Calculated properties

[r²SCAN] W substituting for Al at the Σ5 (310)[001] symmetric tilt grain boundary in L12 Al3Sc, most stable site, one solute atom per 1.06 nm²: smallest W-Al spacing around the W solute = 2.58 Å, smallest W-Sc spacing around the W solute = 3.05 Å, q_Bader of the W solute = -3.94 e, Voronoi volume VV of solute W = 15.8 Å³